Computed values

crystal  space group  case  method  remark  surface energy [J/m²]
In2Al2N3As  Cm, no. 8  (010)-oriented surface, d_slab = 3.5 Å  PBEsol  -  0.62
TaWO4  Cmmm, no. 65  (010)-oriented surface, d_slab = 3.6 Å  PBE  -  1.31
Sc3InN4  C2/m  (010) surface, 8.1 Å film  optB88-vdW  doubtful: it includes the strain energy of another functional's geometry  2.71
MgCdZn2O4  Cm, no. 8  (010)-oriented surface, d_slab = 5.1 Å  MACE-MPA-0 (machine-learned potential)  -  0.92
Si2CGe  Pmn21  (100) surface, 8.6 Å film  WC  doubtful: it includes the strain energy of another functional's geometry  1.25
Au3Li  Pm-3m  (111) surface, 11.5 Å film  PBE  doubtful: it includes the strain energy of another functional's geometry  0.81
KZnBi  P4/nmm  (100) surface, 7.1 Å film  LDA  doubtful: it includes the strain energy of another functional's geometry  0.38
RuCoNi  P3m1, no. 156  (11-20)-oriented surface, d_slab = 5.2 Å  PBE  -  2.40